Calculated properties

| crystal | space group | case | method | remark | result | experiment |
|---|---|---|---|---|---|---|
| NaS3Y2 | P6_3/mmc | - | r²SCAN | - | spin polarisation of the current, negative for the minority spin 0.00 %; lowest plasma frequency of any direction 0.96 eV; highest plasma frequency of any direction 3.93 eV; resistivity times mean free path 29.5 10⁻¹⁶ Ω m²; resistivity times mean free path, along the best axis 20.3 10⁻¹⁶ Ω m²; resistivity times mean free path, along the worst axis 336.5 10⁻¹⁶ Ω m² | - |
| Pb8Bi | I4/mmm | - | r²SCAN | - | density 10.99 g/cm³; energy above competing phases 12 meV/atom; cohesive energy 2.75 eV/atom; states at Fermi level 0.51 per eV per atom | - |
| BaZnGeO4 | P63 | - | r²SCAN+rVV10 | - | density 5.19 g/cm³; energy above competing phases 18 meV/atom; cohesive energy 5.06 eV/atom | - |
| NaLuF4 | I41/amd | - | r²SCAN | - | calculated band gap 7.1 eV | - |
| Cs2TlSb3As4 | P212121 | - | r²SCAN+rVV10 | - | volume 37 Å³ per atom | - |
| MgSn2WO6 | R3 | - | HSE06 with spin-orbit coupling where it matters, at 300 K | - | density-of-states mass of the holes in HSE06 0.48 mₑ | - |
| AuO3V | Fmmm | - | r²SCAN | - | volume 15 Å³ per atom | - |
| Ti2Ag5C | P-3m1 | spin-orbit: if heavy | phonons alone in r²SCAN, at 300 K | - | phonon-limited resistivity at 300 K in r2SCAN, with any correction for spin-orbit coupling 16.61 μΩ cm; mean free path of electrons at 300 K in r2SCAN, with any correction for spin-orbit coupling 11.7 nm | - |
| HfPo | P4/nmm | - | r²SCAN+D4 | the magnetic order is undecided | largest atomic moment 0.05 μB; magnetisation 0.01 T; size of the spin polarisation at Fermi level 20 % | - |
| FeGdNi2 | P6_3/mmc | - | r²SCAN | - | energy of formation -0.2 eV per atom | - |
| As2Ge3Te3 | R3m | - | rev-vdW-DF2 | - | density 5.99 g/cm³; energy above competing phases 34 meV/atom | - |
| Li2Ag | P6/mmm | - | PBEsol | - | density 4.31 g/cm³; energy above competing phases 7 meV/atom; states at Fermi level 0.36 per eV per atom | - |
| CuO4Re | P3_121 | - | r²SCAN+U | - | density 5.14 g/cm³; energy above competing phases 19 meV/atom | CuO4Re (phase not stated): density = 5.7 g/cm³ |
| B4Mg4O | P-3m1 | - | r²SCAN | - | net moment 0.0 μB per atom | - |
| Ni2P2Th | I4/mmm | - | r²SCAN | - | net moment 0.0 μB per atom | - |
| La3Ga5O12 | C2 | (22-1) surface | r²SCAN | - | surface energy 0.8 J/m² | - |
| Li3Pd2Be13 | P-6m2 | - | PBEsol | - | net moment 0.0 μB per atom | - |
| Fe9Sn | P4/m | - | r²SCAN | - | energy of formation 0.0 eV per atom | - |
| BeMgO2 | I-42d | - | r²SCAN+rVV10 | - | density 3.02 g/cm³; energy above competing phases 159 meV/atom; cohesive energy 5.72 eV/atom | - |
| Be2O4Si | I-42d | temperature: 300, mass of: Si, mass: 72.6 | Boltzmann equation in r²SCAN, with Si's mass set to 72.6 | - | share of the lattice thermal conductivity that is tunnelling between modes at 300 K by the Boltzmann equation in r2SCAN, with one element's mass changed 0.62 %; share of the heat-carrying phonons' scattering that is by four-phonon collisions at 300 K by the Boltzmann equation in r2SCAN, with one element's mass changed 1.5 %; free path beyond which half of the heat is carried at 300 K by the Boltzmann equation in r2SCAN, with one element's mass changed 151.0 nm; lattice thermal conductivity along a at 300 K by the Boltzmann equation in r2SCAN, with one element's mass changed 65.44 W/(m K); lattice thermal conductivity along b at 300 K by the Boltzmann equation in r2SCAN, with one element's mass changed 65.44 W/(m K); lattice thermal conductivity along c at 300 K by the Boltzmann equation in r2SCAN, with one element's mass changed 67.72 W/(m K) | - |
| RhTe | R-3m | - | r²SCAN, from the optical spectrum | - | plasma energy of the free electrons 4.64 eV | - |
| LiCuSe | F-43m | - | r²SCAN | - | bulk modulus 61 GPa | - |
| CdGeS2 (11-26) surface | R-3m | - | r²SCAN+rVV10 | - | surface energy 0.4 J/m² | - |
| P8PbZn | P4/nmm | - | r²SCAN | - | net moment 0.0 μB per atom | - |
| Pr3SrTe4 | Pm-3m | - | r²SCAN | - | contrast of the reflectance between polarisations at 555 nm 0 points | - |
| AgInTe4Y2 | R3m | - | r²SCAN+rVV10 | - | volume 32 Å³ per atom | - |
| Ba2Be2O6Zr | R-3m | - | r²SCAN | - | net moment 0.0 μB per atom | - |
| K2BiVO6 | Pnma | - | r²SCAN | - | energy of formation -1.9 eV per atom | - |
| SeTe2 | C2 | - | r²SCAN+rVV10 | - | net moment 0.0 μB per atom | - |
| Br4ILiO4W2 | P-1 | - | r²SCAN+rVV10 | - | volume 23 Å³ per atom | - |
| Ge2Si | P-62m | - | HSE06 | - | calculated band gap 0.7 eV | - |
| ScTi2N3 | Immm | - | r²SCAN | - | volume 10 Å³ per atom | - |